First-principles data

| Crystal | System | Method | Remark | Initial-state contribution to the Zn 1s binding energy shift from the average over Zn atoms in the defect-free film [eV] | Initial-state contribution to the Zn 1s binding energy shift, referenced to the same atom with no defect present [eV] |
|---|---|---|---|---|---|
| amorphous InGaZnO4 | Zn atom (bonded to 4 O; 2.57 Å from the defect) at interstitial H (charge -1; as a hydroxyl; nearest metals Zn at 2.3 Å, Zn at 2.5 Å, Zn at 2.6 Å, In at 2.7 Å and Ga at 3.3 Å) | r2SCAN meta-GGA | not checked against measurements; a learned potential made the glass; it may ionize in a larger cell; metals trap two of the electrons, and in HSE06 such forms are almost never as stable as charge +1; without the cell's charged background, about 0.2 eV higher per unit of positive charge; with the core hole its sign may differ | -0.21 | 0.32 |
| indium zinc oxide (amorphous, 1 In per 2 Zn) | Zn atom (bonded to 5 O; 3.01 Å from the defect) at an O vacancy (charge +2; the missing O was bonded to 4 In; nearest metals In at 2.1 Å, In at 2.2 Å, In at 2.4 Å, In at 2.8 Å and Zn at 3.0 Å) | r2SCAN meta-GGA | not checked against measurements; a learned potential made the glass; includes a lasting rearrangement of the glass; without the cell's charged background, about 0.2 eV higher per unit of positive charge; with the core hole its sign may differ | -0.07 | 0.06 |
| In-Ga-Zn oxide (amorphous, 1:1:2 metal atomic ratio) | Zn atom (bonded to 4 O; 3.41 Å from the defect) at an O vacancy holding two H (charge +2; as one H on metal and a hydroxyl; the missing O was bonded to 3 In and 1 Zn; nearest metals Zn at 1.9 Å, In at 2.0 Å, In at 2.3 Å, In at 2.9 Å and Zn at 3.7 Å) | r2SCAN meta-GGA | not checked against measurements; a learned potential made the glass; without the cell's charged background, about 0.2 eV higher per unit of positive charge; with the core hole its sign may differ | 0.12 | 0.15 |
| In-Ga-Zn oxide (amorphous, 1:3:6 metal atomic ratio) | Zn atom (bonded to 4 O; 3.76 Å from the defect) (the higher in shift of 2 such) at an O vacancy (charge 0; the missing O was bonded to 1 In, 1 Ga and 2 Zn; nearest metals Ga at 1.7 Å, Zn at 1.7 Å, Zn at 1.9 Å, In at 2.8 Å and Ga at 3.5 Å) | r2SCAN meta-GGA | not checked against measurements; a learned potential made the glass; with the core hole its sign may differ | 0.18 | 0.04 |
| In-Ga-Zn oxide (amorphous, 5:1:6 metal atomic ratio) | Zn atom (neighbours O at 1.91, 1.94 and 2.01 Å; H at 1.68 Å; nearest metal Zn at 2.91 Å; 1.68 Å from the defect) at interstitial H (charge -1; as H on metal; nearest metals Zn at 1.7 Å, In at 2.0 Å, In at 2.8 Å, In at 3.0 Å and Zn at 3.1 Å) | r2SCAN meta-GGA | not checked against measurements; a learned potential made the glass; usually not the lowest form at this charge; without the cell's charged background, about 0.2 eV higher per unit of positive charge; with the core hole its sign may differ | 0.32 | 0.20 |
| In-Ga-Zn oxide (amorphous, 1:2:1 metal atomic ratio) | Zn atom (bonded to 4 O; 3.80 Å from the defect) at an O vacancy holding two H (charge +2; as one H on metal and a hydroxyl; the missing O was bonded to 1 In, 2 Ga and 1 Zn; nearest metals Ga at 1.7 Å, Ga at 2.2 Å, In at 2.4 Å, Zn at 2.5 Å and Zn at 3.6 Å) | r2SCAN meta-GGA | not checked against measurements; a learned potential made the glass; without the cell's charged background, about 0.2 eV higher per unit of positive charge; with the core hole its sign may differ | -0.52 | -0.19 |
| In-Ga-Zn oxide (amorphous, 1:1:4 metal atomic ratio) | Zn atom (bonded to 4 O; 2.59 Å from the defect) at interstitial H (charge +1; as a hydroxyl; nearest metals Zn at 2.3 Å, Zn at 2.4 Å, Zn at 2.4 Å, Zn at 2.6 Å and Zn at 2.7 Å) | r2SCAN meta-GGA | not checked against measurements; a learned potential made the glass; includes a lasting rearrangement of the glass; without the cell's charged background, about 0.2 eV higher per unit of positive charge; with the core hole its sign may differ | -0.13 | 0.11 |
| indium zinc oxide (amorphous, 1 In per 3 Zn) | Zn atom (with a share of the trapped electrons; neighbours O at 2.00, 2.01 and 2.28 Å; nearest metal Zn at 2.59 Å; 1.69 Å from the defect) at an O vacancy (charge 0; the missing O was bonded to 1 In and 3 Zn; nearest metals Zn at 1.7 Å, Zn at 1.9 Å, In at 2.2 Å, Zn at 2.4 Å and Zn at 3.1 Å) | r2SCAN meta-GGA | not checked against measurements; a learned potential made the glass; it may ionize in a larger cell; with the core hole its sign may differ | 0.79 | 0.66 |
| indium zinc oxide (amorphous, 1 In per 1 Zn) | Zn atom (bonded to 4 O; 3.67 Å from the defect) at an O vacancy holding one H (charge +1; as H on metal; the missing O was bonded to 4 In; nearest metals In at 2.1 Å, In at 2.2 Å, In at 2.2 Å, In at 2.4 Å and Zn at 3.5 Å) | r2SCAN meta-GGA | not checked against measurements; a learned potential made the glass; without the cell's charged background, about 0.2 eV higher per unit of positive charge; with the core hole its sign may differ | -0.03 | 0.01 |